When MoZn$_7$ in Fm$\bar{3}$m is calculated with DFT (r2SCAN), the density is 8.02 g/cm3, the signed distance to the hull of all other phases (positive above) is 24 meV/atom, the cohesive energy per atom is 1.99 eV/atom and the density of states at the Fermi level is 0.27 per eV per atom.

We ran DFT (r2SCAN) on Sb$_2$O(SO$_4$)$_2$ in C2/c and found that its density is 4.18 g/cm3, its signed distance to the hull of all other phases (positive above) is 21 meV/atom and its cohesive energy per atom is 4.20 eV/atom.

We ran r2SCAN+rVV10 on hafnium molybdate in R$\bar{3}$ and found that its density is 4.27 g/cm3, its signed distance to the hull of all other phases (positive above) is 68 meV/atom and its cohesive energy per atom is 6.28 eV/atom.

We ran DFT (r2SCAN) on indium tantalate in I4$_1$md and found that its density is 8.09 g/cm3, its signed distance to the hull of all other phases (positive above) is 64 meV/atom and its cohesive energy per atom is 6.19 eV/atom.

We ran DFT (r2SCAN) on BeAs in I4/mmm and found that its density is 3.88 g/cm3, its signed distance to the hull of all other phases (positive above) is 125 meV/atom, its cohesive energy per atom is 3.41 eV/atom and its density of states at the Fermi level is 0.11 per eV per atom.

When MgZnGe$_3$Te$_5$ in R3m is calculated with r2SCAN+rVV10, the density is 5.48 g/cm3, the signed distance to the hull of all other phases (positive above) is 57 meV/atom and the cohesive energy per atom is 3.10 eV/atom.

When sodium trisulfide in Cmc2$_1$ is calculated with r2SCAN+rVV10, the density is 2.27 g/cm3, the signed distance to the hull of all other phases (positive above) is 23 meV/atom and the cohesive energy per atom is 3.11 eV/atom.

We ran DFT (r2SCAN) on Ca2O in P42/mnm and found that its density is 2.57 g/cm3, its signed distance to the hull of all other phases (positive above) is 287 meV/atom, its cohesive energy per atom is 4.19 eV/atom and its density of states at the Fermi level is 0.11 per eV per atom.

When Tl$_2$Ti$_2$O$_7$ in C2/m is calculated with DFT (r2SCAN), the density is 6.37 g/cm3, the signed distance to the hull of all other phases (positive above) is 61 meV/atom and the cohesive energy per atom is 5.16 eV/atom.

When Sc3ON in R-3 is calculated with DFT (r2SCAN), the density is 3.99 g/cm3, the signed distance to the hull of all other phases (positive above) is 190 meV/atom, the cohesive energy per atom is 5.97 eV/atom and the density of states at the Fermi level is 0.55 per eV per atom.

When BiNbMo4O16 in Pma2 is calculated with DFT (r2SCAN), the density is 5.22 g/cm3 and the cohesive energy per atom is 5.56 eV/atom.

We ran DFT (r2SCAN) on CaCo2O4 in Fd-3m and found that its density is 4.94 g/cm3, its signed distance to the hull of all other phases (positive above) is 126 meV/atom and its cohesive energy per atom is 5.06 eV/atom.

We ran HSEsol on LaAl$_3$Si$_3$ in R$\bar{3}$ and found that its density is 3.22 g/cm3 and its signed distance to the hull of all other phases (positive above) is 102 meV/atom.

When Re$_9$C in P$\bar{6}$m2 is calculated with DFT (r2SCAN), the density is 20.37 g/cm3, the cohesive energy per atom is 7.56 eV/atom and the density of states at the Fermi level is 0.682 per eV per atom.

We ran DFT (r2SCAN) on Fe$_2$Al in P$\bar{3}$m1 and found that its density is 6.24 g/cm3, its signed distance to the hull of all other phases (positive above) is -27 meV/atom and its density of states at the Fermi level is 0.37 per eV per atom.

We ran DFT (r2SCAN) on BeAl$_2$Si$_3$O$_{10}$ in P$\bar{1}$ and found that its density is 3.68 g/cm3 and its cohesive energy per atom is 6.31 eV/atom.

When Sc$_3$ZnAl$_7$Ge in Cmcm is calculated with DFT (r2SCAN), the density is 3.74 g/cm3, the signed distance to the hull of all other phases (positive above) is 25 meV/atom, the cohesive energy per atom is 4.01 eV/atom and the density of states at the Fermi level is 0.33 per eV per atom.

When Fe$_7$Si$_6$ in R$\bar{3}$ is calculated with DFT (r2SCAN), the density is 7.00 g/cm3, the signed distance to the hull of all other phases (positive above) is 11 meV/atom, the cohesive energy per atom is 4.92 eV/atom and the density of states at the Fermi level is 0.13 per eV per atom.

When SrPb$_2$SeS$_2$ in Immm is calculated with r2SCAN+rVV10, the density is 6.47 g/cm3, the signed distance to the hull of all other phases (positive above) is 28 meV/atom and the cohesive energy per atom is 4.09 eV/atom.

We ran r2SCAN+rVV10 on KLaSe2 in R-3m and found that its density is 4.38 g/cm3, its signed distance to the hull of all other phases (positive above) is -104 meV/atom and its cohesive energy per atom is 4.74 eV/atom.

When Tl$_2$PdAs$_4$Se$_6$S$_2$ in C2/m is calculated with r2SCAN+rVV10, the density is 5.65 g/cm3, the signed distance to the hull of all other phases (positive above) is 31 meV/atom and the cohesive energy per atom is 3.16 eV/atom.

When Tc$_7$C in R$\bar{3}$ is calculated with DFT (r2SCAN), the density is 10.94 g/cm3, the signed distance to the hull of all other phases (positive above) is 44 meV/atom, the cohesive energy per atom is 6.42 eV/atom and the density of states at the Fermi level is 0.95 per eV per atom.

We ran DFT (r2SCAN) on MgHf2N3 in Immm and found that its density is 10.44 g/cm3, its signed distance to the hull of all other phases (positive above) is 18 meV/atom, its cohesive energy per atom is 6.56 eV/atom and its density of states at the Fermi level is 0.18 per eV per atom.

We ran DFT (r2SCAN) on Zn$_4$Si in R$\bar{3}$m and found that its density is 6.60 g/cm3, its signed distance to the hull of all other phases (positive above) is 171 meV/atom, its cohesive energy per atom is 1.93 eV/atom and its density of states at the Fermi level is 0.26 per eV per atom.